| Formula | System | Method | Remark | Result |
|---|---|---|---|---|
| elementary step AlH3(N(CH3)3)(ads) → AlH3(ads) + N(CH3)3(ads) on Mo(110) bearing a Cl precoverage of 8.0 nm⁻² | surface cell area 1.12 nm² | harmonic transition-state theory on RPBE//rev-vdW-DF2 | the barrier may be too high, as the path starts above the reactants' lowest state; the layer rearranges into a higher form than its reference, and a lower one may exist; only an estimate, as no saddle converged; may be too fast, as any rise to the separated fragments isn't counted | base-10 logarithm of the reaction probability per incident gas molecule at 300 °C, if not blocked by the layer -15.1 |
| CH3OH* → CH3* + OH* on Ir(111) precovered with 9.7 O atoms/nm² | surface cell area 1.03 nm² | harmonic transition-state theory on RPBE//rev-vdW-DF2 | the barrier may be too high, as the path starts above the reactants' lowest state; the layer rearranges into a higher form than its reference, and a lower one may exist; the search may have missed a lower arrangement of the layer | base-10 logarithm of the reaction probability per incident gas molecule at 300 °C, if not blocked by the layer -25.9 |
| elementary step HCOOH* → COOH* + H* on Ru(10-15) precovered with 1.8 cyclopentadienyl groups per nm² | surface cell area 1.69 nm² | harmonic transition-state theory on rev-vdW-DF2 | this method missed its lab check on clean surfaces' barriers; any barrier to entering the layer is left out; no saddle, as the path falls straight to the products | base-10 logarithm of the reaction probability per incident gas molecule at 300 °C, if not blocked by the layer 0.0 |
| reaction Rh(hfac)(CO)2* → Rh(CO)2* + hfac* on Rh(111) precovered with 23.5 B per nm² | 1.57 nm² cell, hfac: hexafluoroacetylacetonate | harmonic transition-state theory on optB88-vdW//rev-vdW-DF2 | the same calculation in rev-vdW-DF2 missed its lab check on clean surfaces' barriers; the layer has a lower arrangement that the search missed; the saddle has no imaginary mode on a rigid slab; the surface itself rearranges; the search may have missed a lower arrangement of the layer; DFT didn't follow the whole path; an earlier saddle may be higher; may be too fast, as any rise to the separated fragments isn't counted | log10 of the reactive sticking coefficient at 300 °C 0.0 |
| the reaction SiH3Cl* → SiH3* + Cl* on Si-terminated tetragonal MoSi2(112) precovered with 9.7 CO per nm² | 1.24 nm² cell | harmonic transition-state theory on r2SCAN+rVV10//rev-vdW-DF2 | the same calculation in rev-vdW-DF2 missed its lab check on clean surfaces' barriers; the layer has a lower arrangement that the search missed; the surface itself rearranges; counts from the reactant's rearranged layer; the top may be too high, as its layer is in a higher form than the reactant's; may include a further rebuilding of the surface; only an estimate, as no saddle converged | base-10 logarithm of the reaction probability per incident gas molecule at 300 °C, if not blocked by the layer -19.0 |
| the reaction SiH4* → SiH3* + H* on Co/Si-terminated CoSi(100) precovered with 2.6 acac per nm² | 1.56 nm² cell, acac: acetylacetonate | harmonic transition-state theory on RPBE//rev-vdW-DF2 | the barrier may be too high, as the path starts above the reactants' lowest state; any barrier to entering the layer is left out | base-10 logarithm of the reaction probability per incident gas molecule at 300 °C, if not blocked by the layer -5.6 |